DFT results

* α-germanium, Ti interstitial ($\mathrm{Ti_{i}}$), at the measured lattice, charge +1, spin 3/2, about Td symmetry, nucleus: Ge with 4 Ge at 2.43 to 2.52 Å and 1 Ti at 2.57 Å, 2.57 Å from the atom with the most spin, mean of 4 alike: PBEsol on HSE06 geometries (remark: the isotropic part lacks core polarization) a$_{iso}$(⁷³Ge) -0.50 MHz, ⁷³Ge anisotropic hf coupling A$_{aniso}$ (A∥ = A$_{iso}$ + 2A_aniso) -0.16 MHz